Calculated properties

| Formula | Symmetry | System | Functional | Remark | Result |
|---|---|---|---|---|---|
| InGaZnO$_{4}$ (IGZO) | #10 | nearest-neighbor Vac$_{\mathrm{Zn}}$–Vac$_{\mathrm{Zn}}$ pair, Ga and Zn ordered in rows, charge -1, spin 1/2, about C1 symmetry, nucleus: O with 1 O at 1.31 Å and 1 In at 2.27 Å, part of the defect and with the most spin | PBEsol on HSE06 geometries | - | ¹⁷O Fermi contact term -20.4 MHz; axial component of the ¹⁷O hyperfine tensor, (A∥ − A$_{iso}$)/2 -80.5 MHz; ¹⁷O quadrupole coupling constant 14.2 MHz; integrated spin magnetization in the atom's Voronoi volume 0.484 electrons |
| aqueous conversion of [Ni(C3H4N2)(OH)(H2O)4]⁺ (octahedral, triplet, ligand bound by 1 ring N, protonated at ring N) to [Ni(C3H4N2)(OH)(H2O)3]⁺ (square pyramidal, triplet, ligand bound by 1 ring N, protonated at ring N) | - | balanced by liquid water; ligand, in any protonation state: pyrazole | ωB97M-V/SMD//B3LYP-D4 with no outer waters | not checked against measurements | ΔG° at 25 °C 18.5 kJ mol⁻¹ |
| reaction HF* → F* + H* on Al-terminated θ-CuAl2(001) precovered with 10.9 F per nm² | - | supercell area of 1.46 nm² | rev-vdW-DF2 | this method missed its lab check on clean surfaces' barriers; the layer has a lower arrangement that the search missed; the barrier may be too high, as the path starts above the reactants' lowest state; the surface itself rearranges; counts from the reactant's rearranged layer; the top may be too high, as its layer is in a higher form than the reactant's; the search may have missed a lower arrangement of the layer; may include a further rebuilding of the surface; the saddle is mainly another motion than the bond's breaking; the clean surface's value is doubtful | change in apparent activation energy relative to the clean surface, both measured from the gas phase 0.21 eV |
| the reaction C2* → 2 C* on Ru(0001) | - | - | harmonic transition-state theory on rev-vdW-DF2 | this method missed its lab check on barriers | 200 °C forward rate constant, log10(k/s⁻¹) 1.1; 300 °C forward rate constant, log10(k/s⁻¹) 3.2; 400 °C forward rate constant, log10(k/s⁻¹) 4.6; log10 of the site-normalized backward rate constant in s⁻¹ at unit coverages, 300 °C -3.2 |
| MoH(CO)3* dissociation to Mo(CO)3* + H* at the (110) surface of molybdenum | - | - | harmonic transition-state theory on optB88-vdW//rev-vdW-DF2 | the same calculation in rev-vdW-DF2 missed its lab check on barriers | 200 °C forward rate constant, log10(k/s⁻¹) 10.3; 300 °C forward rate constant, log10(k/s⁻¹) 10.8; 400 °C forward rate constant, log10(k/s⁻¹) 11.2; log10 of the site-normalized backward rate constant in s⁻¹ at unit coverages, 300 °C 6.6 |
| non-crystalline Si$_{3}$N$_{4}$ with 4.3 surface NH$_{2}$ and 4.3 surface NH per square nanometer | - | reaction N-H* + Hf(OiPr)4 → N-Hf(OiPr)3* + iPrOH (Hf(OiPr)4 = tetraisopropoxohafnium), surface cell area 2.33 nm² | HSE06-D3(BJ)//r²SCAN+rVV10 | not checked against measurements; its edge-sharing tetrahedra may be unusually reactive; one patch of a glass that a learned potential made; the slab has a lower form | adsorbed-product state energy with respect to the isolated reactants -1.34 eV; ΔE$_{r}$ for non-interacting reactants going to non-interacting products -0.76 eV; energy cost of desorbing the volatile by-product 0.57 eV |
| monoclinic HfO2 | P21/c | N on O's site next to interstitial Cu, in its lowest form at each charge | HSE06 | the supercell may bias an open shell's anisotropy; not checked against measurements | shift of the defect formation energy on -1.5% hydrostatic volume change, q = +1, Fermi level pinned at the valence band maximum 139 meV; shift of the defect formation energy on +1.5% hydrostatic volume change, q = +1, Fermi level pinned at the valence band maximum -151 meV; ΔE$_{form}$ (-2% biaxial strain, (001) plane, q = +1, E$_{F}$ at VBM) 334 meV; ΔE$_{form}$ (+2% biaxial strain, (001) plane, q = +1, E$_{F}$ at VBM) -316 meV; formation energy relative to the unstrained crystal at -1% strain under [100] uniaxial stress, charge +1, Fermi energy at the valence band edge 70 meV; formation energy relative to the unstrained crystal at +1% strain under [100] uniaxial stress, charge +1, Fermi energy at the valence band edge -73 meV |
| C_Se point defect in a free-standing Cairo-pentagonal PdSe$_{2}$ monolayer | - | - | r²SCAN+rVV10 + SOC | such values missed their lab check | (−1/0) CTL above the VBM 1.73 eV; (−1/0) CTL below the CBM -0.12 eV; defect level ε(0/-1) with respect to the vacuum level -3.88 eV |
| BCl$_{3}$ adsorbed on α-cristobalite SiO$_{2}$(101) with 2.4 –OSi(CH3)3 and 2.4 –OH per nm² | - | 0.61 intact molecules per nm² | RPBE-D3//r²SCAN+rVV10 | not checked against measurements; distant slab atoms move, so it may depend on the cell's size; one of several forms of this termination; at best metastable, as a reacted form is lower in r2SCAN+rVV10 | adsorption energy, negative when adsorption is favourable -0.20 eV |
| H-terminated Si$_{0.5}$Ge$_{0.5}$(001)-(2×1) apart from the reaction site | - | reaction Ge2H6(g) → GeH3* + GeH3* (dissociative adsorption) at the two atoms of one dimer (bare Si and bare Si), 2.46 nm² supercell | r²SCAN+rVV10 | this method missed its lab check on barriers; a lower path may exist; one random arrangement of the alloy | activation barrier relative to the adsorbed state 0.62 eV; apparent activation energy (TS relative to the separated reactants) 0.11 eV; energy barrier of the reverse step 2.73 eV; effective energy barrier (largest climb from any state to any later state on the path) 0.62 eV |
| Ir (iridium) | #225 | unsupported (111) film with a thickness of 0.67 nm, made, 3 atomic layers thick, top surface covered by an ordered oxygen overlayer at 7.8 atoms nm⁻² | r2SCAN | magnetic here, unlike the bulk, perhaps spuriously | z(O) − z(highest film atom) 1.25 Å; shortest O–Ir adsorbate–substrate distance 2.03 Å |
| OsAl | #221 | bound C–vacancy pair, with the vacancy on the Os site,, C adjacent to 2 Al and 3 Os | r2SCAN | not checked against measurements | ZPE-uncorrected E$_{bind}$(C_i–vacancy) with attraction taken as positive 0.27 eV; binding energy E$_{b}$ between the vacancy and the C interstitial (zero-point vibrations included, positive if binding is favourable) 0.26 eV |
| reaction WOI(g) → WI(g) + O(g) | - | - | CCSD(T)//ωB97X-D3(BJ) | not checked against measurements; some of this molecule's thresholds have a large triples correction | bond dissociation energy at 0 K 7.54 eV |
| the aqueous cleavage of the Si-N bond of Si(NH2)F2-NH2 (a cluster model of silicon nitride) by acid hydrolysis with H3O⁺ | - | 3 further explicit waters, etchant at 1 mol/L, associative path | r²SCAN-D4/SMD//B3LYP-D4 | this method missed its lab check; no saddle was found, so a constrained structure stands in for it; in ωB97M-V/SMD it lies below a neighboring minimum, so is no barrier from that side | free energy of the Si–O bond-forming transition state TS1 relative to the isolated reactants at 25 °C 25.4 kJ mol⁻¹ |
| the gas-phase dissociative electron attachment e⁻ + Hf(NH2)3 → Hf(NH2)2 + NH2⁻ | - | - | ωB97M-V//ωB97X-D3(BJ) | not checked against measurements; the spin-orbit correction may lower a closed shell slightly too much | E$_{th}$ (thermochemical, 0 K) 3.58 eV |
| adsorbed P2 on the Ni-terminated (100) surface of δ-Ni$_{2}$Si (axis convention b < a < c) | - | - | optB88-vdW//rev-vdW-DF2 | the same calculation in rev-vdW-DF2 missed its lab check | formation energy w.r.t. PH$_{3}$(g) + H$_{2}$(g) -1.98 eV |